First-principles data

PET-OMat-S (machine-learned potential) run on trigonal Ta₂Nb₃VN₆ [P3m1, #156], P3m1-ordered, unlike-pair fraction 5% finished: cell volume per atom = 10.7 A^3/atom
PBE run on rhombohedral MgGa₂Sb₂ [R3̄m, #166] finished: cell volume per atom = 26.9 A^3/atom
PBE+D3(BJ) run on monoclinic LiBi₈InTe₁₄ [P2/m, #10], -3% axial strain in the [010] direction finished: cell volume per atom = 31.9 A^3/atom
r²SCAN run on cubic ordered AuIn₁.₂₅Ga₀.₇₅ [P4̄3m, #215] finished: cell volume per atom = 22.1 A^3/atom
PBE run on hexagonal TaNbCN [P6̄, #174], biaxially strained by -0.75% in the (112̄0) plane finished: cell volume per atom = 11.8 A^3/atom
PET-OMat-S (machine-learned potential) run on Cd2Bi [P63/mmc], at 6 GPa finished: cell volume per atom = 24.4 A^3/atom
LDA run on hexagonal ordered W₀.₅Mo₀.₅N [P6₃/mmc, #194], +2% axial strain in the [11̄00] direction finished: cell volume per atom = 9.9 A^3/atom
PBEsol run on monoclinic TaNbO₅ [P2/m, #10], biaxially strained by -0.5% in the (100) plane finished: cell volume per atom = 17.1 A^3/atom
r²SCAN run on hexagonal ordered Si₀.₅Ge₀.₅ [P6̄m2, #187], biaxially strained by -0.8% in the (0001) plane finished: cell volume per atom = 21.0 A^3/atom
PBEsol run on trigonal Al₃NPAs [P3m1, #156] finished: cell volume per atom = 17.5 A^3/atom
PBE run on monoclinic ZnCdV₂O₇ [C2/m, #12], C2-ordered, unlike-pair fraction 67% finished: cell volume per atom = 13.7 A^3/atom
r²SCAN run on Hf2SiN4 [Fd-3m], +1% biaxial strain in the (111) plane finished: cell volume per atom = 11.6 A^3/atom
PET-OMat-S (machine-learned potential) run on tetragonal FeCoNi₂Si₈ [P4mm, #99] finished: cell volume per atom = 13.0 A^3/atom
PBE run on trigonal ordered Ga₀.₅Al₀.₅P [P3m1, #156] finished: cell volume per atom = 21.0 A^3/atom
PBE run on monoclinic WHf₂SiO₈ [P2, #3] finished: cell volume per atom = 10.9 A^3/atom
PET-MAD-S 1.6 (machine-learned potential) run on orthorhombic ReMoO₆ [Cmmm, #65], biaxially strained by +1.5% in the (100) plane finished: cell volume per atom = 15.0 A^3/atom